First-principles data

InAs(111)A on an AlSb(111)B substrate, coincidence cell 3 was studied in r2SCAN+rVV10 with dielectric-dependent hybrid r2SCAN band edges (remark: not checked against measurements), where its VBO (InAs − AlSb) equals -0.10 eV and its CBO (InAs − AlSb) equals -1.49 eV. Experimentally, the interface of AlSb with InAs has a conduction band offset of 1.3 eV (AlSb's edge is the higher). Experimentally, the interface of InAs with AlSb has a valence band offset of 0.11 eV (AlSb's edge is the higher, 300 K).
Within r2SCAN+rVV10 with HSE06 band edges, Bi2Se3(0001) on a Zr3GeO8(001) substrate is found to have a VBO (Bi2Se3 − Zr3GeO8) of 2.50 eV.